Calculated properties

compound	space group	case	theory	result	lab value
NiCu2Al	Cmmm	-	PET-OMat-S (machine-learned potential)	minimum optical phonon frequency ω$_{min}$ at the Γ point (imaginary modes negative) 90.03 cm-1	-
hexagonal TiNbCo$_{6}$	P-6m2, hexagonal	-	MACE-MPA-0 (machine-learned potential)	minimum optical phonon frequency ω$_{min}$ at the Γ point (imaginary modes negative) 100.8 cm-1	-
monoclinic InGa$_{2}$Al$_{3}$N$_{6}$	Pm, monoclinic	-	DFT-PBEsol	minimum optical phonon frequency ω$_{min}$ at the Γ point (imaginary modes negative) 100.4 cm-1	-
hexagonal HgS	P6$_{3}$mc, hexagonal	+2.25% biaxial strain parallel to (0001)	WC	minimum optical phonon frequency ω$_{min}$ at the Γ point (imaginary modes negative) 21.22 cm-1	-
tetragonal PtZnSeTe	P4/mmm, tetragonal	-	PET-OMAD-S (machine-learned potential)	minimum optical phonon frequency ω$_{min}$ at the Γ point (imaginary modes negative) -52.35 cm-1	-
monoclinic LuNbO$_{4}$	P2/c, monoclinic	in the InNbO$_{4}$ lattice	DFT-PBEsol	minimum optical phonon frequency ω$_{min}$ at the Γ point (imaginary modes negative) 64.68 cm-1; ε$_{∞}$ (isotropic average) 5.079; orientationally averaged refractive index in the long-wavelength limit 2.254	-
tetragonal AgCuIn$_{4}$	I422, tetragonal	-	PET-OMat-S (machine-learned potential)	minimum optical phonon frequency ω$_{min}$ at the Γ point (imaginary modes negative) 43.71 cm-1	-
anatase-type ZrO$_{2}$	I4$_{1}$/amd, tetragonal	-1.5% biaxial strain parallel to (001)	DFT-PBEsol	minimum optical phonon frequency ω$_{min}$ at the Γ point (imaginary modes negative) 98.46 cm-1; ε$_{∞}$ (isotropic average) 4.462; orientationally averaged refractive index in the long-wavelength limit 2.112; double refraction (n$_{e}$ − n$_{o}$) -0.052	unstrained ZrO2 (phase not stated): electronic permittivity = 4.8 (refractive index squared), refractive index = 2.1 (at 633 nm), size of the birefringence = 0.07